compound & space group & case & functional & remark & result & experiment \\
\hline
wurtzite GaN & P63mc & O substituting for N, 1 in 18 & GGA-PBE & - & calculated widest gap near the Fermi level 1.477 eV; calculated gap between filled and empty levels 0.000 eV & undoped GaN (P63mc): band gap 3.5 eV (bulk) \\
Bi2Se2Te & - & V_Te^× defect in a sheet, calculated in a cell of 35 atoms & GGA-PBE & - & calculated widest gap near the Fermi level 0.526 eV; calculated gap between filled and empty levels 0.432 eV & - \\
ScAlO3 & R32, #155 & Ge_Al defect, on 1 of 8 sublattice sites & GGA-PBEsol & - & calculated widest gap near the Fermi level 2.788 eV; calculated gap between filled and empty levels 0.029 eV & - \\
MgCdZn2S4 & P3m1, #156 & Zn_Cd^× defect, calculated in a cell of 32 atoms & GGA-PBEsol & - & calculated widest gap near the Fermi level 1.710 eV; calculated gap between filled and empty levels 1.710 eV & - \\
ordered Sc0.5Al0.5N & C2/m, #12 & C_N defect (next to 3 Al and 3 Sc), on 1 of 24 sublattice sites & r²SCAN & - & calculated widest gap near the Fermi level 1.010 eV; calculated gap between filled and empty levels 0.000 eV & - \\
MgV2O6 & C2/m, #12 & v_V^× defect, calculated in a cell of 27 atoms & r²SCAN & - & calculated widest gap near the Fermi level 2.137 eV; calculated gap between filled and empty levels 0.000 eV & - \\
AlGaZnO4 & Imma, #74 & - & PBE0 & - & calculated widest gap near the Fermi level 5.841 eV; calculated gap between filled and empty levels 5.841 eV & - \\
In3GaSe3S & P3m1, #156 & - & HSE & - & calculated widest gap near the Fermi level 1.342 eV; calculated gap between filled and empty levels 1.342 eV & - \\
CaF2 & I4/mmm, #139 & at a (001) biaxial strain of +1% & PBE0 & - & calculated widest gap near the Fermi level 9.776 eV; calculated gap between filled and empty levels 9.776 eV & unstrained CaF2 (Fm-3m): band gap 12.0 eV (approximate value) \\
W2MoS5Te & Cm, #8 & - & PBE0@PBE & - & calculated widest gap near the Fermi level 2.116 eV; calculated gap between filled and empty levels 2.116 eV & - \\
W3S4Se2 & P3m1, #156 & V_S^× defect (site 1 of 4), calculated in a cell of 36 atoms & PBE+D3(BJ) & - & calculated widest gap near the Fermi level 0.306 eV; calculated gap between filled and empty levels 0.306 eV & - \\
Cd2HgS2Se & P3m1, #156 & Hg_Cd^× defect (next to 4 S), calculated in a cell of 24 atoms & HSE & - & calculated widest gap near the Fermi level 0.917 eV; calculated gap between filled and empty levels 0.917 eV & - \\
Ge3SiO8 & Cmmm & - & r2SCANh & - & calculated widest gap near the Fermi level 3.876 eV; calculated gap between filled and empty levels 3.876 eV & - \\
SiC & I-4m2, #119 & B_Si defect, biaxial ε_∥ = +1% on (001), 6.25% B & TPSS & - & calculated widest gap near the Fermi level 1.018 eV; calculated gap between filled and empty levels 0.000 eV & undoped SiC (4H, P63mc): band gap 3.26 eV (300 K) \\
Ba3SrTa2O9 & P-3m1, #164 & - & r2SCANh & - & calculated widest gap near the Fermi level 4.875 eV; calculated gap between filled and empty levels 4.875 eV & - \\
HfZrGe2O8 & I-4m2, #119 & Zr_Ge^× defect (site 2 of 2), calculated in a cell of 36 atoms & HSE & - & calculated widest gap near the Fermi level 6.139 eV; calculated gap between filled and empty levels 6.139 eV & - \\
GeSi9 & R3m & - & GGA-PBEsol & - & calculated widest gap near the Fermi level 0.425 eV; calculated gap between filled and empty levels 0.425 eV & - \\
Hf2ZrS6 & - & V_S^× defect (next to 2 Hf and 1 Zr) in a sheet, calculated in a cell of 27 atoms & HSEsol & - & calculated widest gap near the Fermi level 1.855 eV; calculated gap between filled and empty levels 0.354 eV; largest spin moment on one atom 0.205 μB & - \\
GeSi2 & P-1, #2 & Si_Ge^× defect (next to 1 Ge and 3 Si), calculated in a cell of 24 atoms & GFN1-xTB (tight binding) & - & calculated widest gap near the Fermi level 0.358 eV; calculated gap between filled and empty levels 0.358 eV & - \\
rock-salt LiCl & Fm-3m, #225 & - & GGA-PBEsol & - & calculated widest gap near the Fermi level 6.091 eV; calculated gap between filled and empty levels 6.091 eV & band gap 9.4 eV (NaCl structure) \\
Sn2Si5Ge7 & Cm, #8 & Al_Si defect (site 3 of 3), on 1 of 10 sublattice sites & r²SCAN & - & calculated widest gap near the Fermi level 0.321 eV; calculated gap between filled and empty levels 0.000 eV & - \\
HfSiO4 & I-4m2, #119 & (001) biaxial strain ε_∥ = +1%, ordered-cell indexing & PBE0@PBE & - & calculated widest gap near the Fermi level 7.118 eV; calculated gap between filled and empty levels 7.118 eV & unstrained HfSiO4 (amorphous): band gap 6.0 eV \\
B3P2As & I-4m2, #119 & - & GGA-PBEsol & - & calculated widest gap near the Fermi level 0.958 eV; calculated gap between filled and empty levels 0.958 eV & - \\
rock-salt AgCl & - & Mg_Ag defect, x_Mg = 25% & GFN1-xTB (tight binding) & - & calculated widest gap near the Fermi level 1.243 eV; calculated gap between filled and empty levels 0.000 eV & undoped AgCl (Fm-3m): band gap 3.2 eV (indirect) \\
ZnAl2O4 & I4_1/amd, #141 & In_Zn defect, on 1 of 4 sublattice sites & PW91 & - & calculated widest gap near the Fermi level 3.287 eV; calculated gap between filled and empty levels 0.000 eV & - \\
ordered Sc0.5Ga0.5N & R-3m, #166 & Pb_Ga defect, on 1 of 7 sublattice sites & PBE0 & doubtful & calculated widest gap near the Fermi level 1.671 eV & - \\
VSeO4 & P2_1/c, #14 & v_Se^× defect, calculated in a cell of 48 atoms & HSEsol & doubtful & calculated widest gap near the Fermi level 1.817 eV & - \\
Ga5AlN6 & Cm, #8 & V_N^× defect (site 2 of 6), calculated in a cell of 24 atoms & GGA-PBE & - & calculated widest gap near the Fermi level 1.821 eV; calculated gap between filled and empty levels 0.000 eV & - \\
InGaAlP3 & C2, #5 & Ge_Ga defect (site 1 of 2), on 1 of 6 sublattice sites & PBE+D3 & - & calculated widest gap near the Fermi level 1.139 eV; calculated gap between filled and empty levels 0.000 eV & - \\
ordered Mo0.75W0.25S2 & Imm2, #44 & V_S^× defect (site 2 of 4), calculated in a cell of 24 atoms & HSE06@PBE & - & calculated widest gap near the Fermi level 0.698 eV; calculated gap between filled and empty levels 0.698 eV & - \\
ordered AlP0.5As0.5 & P-4m2, #115 & - & r²SCAN & - & calculated widest gap near the Fermi level 1.572 eV; calculated gap between filled and empty levels 1.572 eV & - \\
Li6Hf2O7 & C2/c & Y substituting for Hf, 1 in 4 & PW91 & - & calculated widest gap near the Fermi level 4.284 eV; calculated gap between filled and empty levels 0.000 eV & - \\